Relaxed structures from a DFT study of the reaction SiH3N(CH3)2* → N(CH3)2* + SiH3* on Si-terminated TaSi2(10-12) precovered with 15.7 F per nm²

They can include metastable forms and reference structures, such as a clean host or a free molecule. Learned potentials proposed many of the starting structures, and made any amorphous part.

A slab (F24Si60Ta27), relaxed in rev-vdW-DF2 with the first 45 atoms held:
111
Lattice="14.3049 0 0 -4.6427 10.6756 0 0 0 25" pbc="T T F"
Si 10.787 1.638 6
Si 6.519 2.264 6.038
Si -0.298 5.197 6
Si 9.74 5.822 6.038
Si 2.923 8.755 6
Si -1.344 9.381 6.038
Si 13.721 0.529 6.488
Si 2.636 4.087 6.488
Si 5.857 7.646 6.488
Ta 8.317 0.564 6.88
Si 4.068 1.101 6.86
Ta 11.538 4.123 6.88
Si 7.289 4.66 6.86
Ta 0.454 7.681 6.88
Si 10.509 8.218 6.86
Ta 0.257 3.004 7.31
Ta 3.478 6.563 7.31
Ta 6.698 10.121 7.31
Ta 1.67 0.107 7.74
Ta 4.891 3.665 7.74
Ta 8.112 7.224 7.74
Si 9.069 3.049 7.759
Si -2.015 6.607 7.759
Si 1.205 10.166 7.759
Si 12.182 1.921 8.132
Si 1.098 5.48 8.132
Si 4.319 9.038 8.132
Si 6.761 2.045 8.581
Si 2.493 2.671 8.62
Si 9.981 5.604 8.581
Si 5.714 6.229 8.62
Si -1.103 9.162 8.581
Si 8.935 9.788 8.62
Si 9.695 0.936 9.069
Si -1.389 4.494 9.069
Si 1.831 8.053 9.069
Si 0.042 1.508 9.442
Si 3.263 5.067 9.442
Si 6.483 8.625 9.442
Ta 4.291 0.971 9.461
Ta 7.512 4.53 9.461
Ta 10.733 8.088 9.461
Ta 10.536 3.411 9.891
Ta -0.548 6.97 9.891
Ta 2.672 10.528 9.891
Ta 11.935 0.522 10.297
Ta 0.833 4.082 10.338
Si 8.33 6.986 10.318
Si -2.822 10.54 10.331
Si 5.021 3.448 10.362
Ta 4.066 7.62 10.353
Si 8.184 2.323 10.757
Si 0.289 9.427 10.756
Si 11.429 5.856 10.897
Si 5.959 5.964 11.078
Si 12.741 3.011 11.225
Si 9.197 9.578 11.172
Si 4.889 10.164 11.156
Si 2.664 2.534 11.262
Si 1.66 6.641 11.251
Si 5.712 1.319 11.64
Si 8.952 4.952 11.658
Si -2.183 8.456 11.664
Ta 6.807 8.484 11.906
Ta 0.289 1.311 11.964
Ta 3.564 5.038 12.004
Si -0.626 5.663 12.08
Si 2.387 9.118 12.123
Si 10.285 1.998 12.224
Ta 3.367 0.262 12.388
Ta 6.614 3.846 12.431
Ta 9.7 7.426 12.505
Si 11.672 0.147 12.907
Ta 7.922 0.862 12.886
Si 4.859 7.166 13.05
Ta 0.087 8.026 12.975
Ta 11.24 4.33 13.105
Si 7.228 6.241 13.27
Si 3.804 2.665 13.5
F 13.173 0.685 13.578
F 0.416 2.677 13.634
Si 4.891 9.568 13.553
Si -0.659 3.978 13.682
F 2.537 5.355 14.006
F 10.208 8.994 14.04
F 5.303 3.056 14.249
F 8.445 6.74 14.388
Si -2.917 10.234 14.396
Si 4.787 0.053 14.515
F 6.452 0.507 14.517
Si 7.989 3.512 14.555
F 9.468 4.296 14.577
Si 1.776 6.761 14.627
F -1.273 7.22 14.628
F 8.548 1.94 14.837
F 2.868 2.913 14.787
F 0.118 4.64 14.918
F 3.135 7.595 14.99
F 0.5 9.143 14.966
Si -2.43 6.05 15.072
F 0.802 0.561 15.229
F 11.214 1.187 15.252
Si 11.678 2.749 15.343
F 10.675 6.992 15.567
F -2.174 9.448 15.584
F 4.463 0.696 15.94
F 13.154 2.58 15.951
F 7.434 3.87 16.002
F 1.343 6.399 16.117
F -1.809 5.56 16.458
F 10.771 3.275 16.55
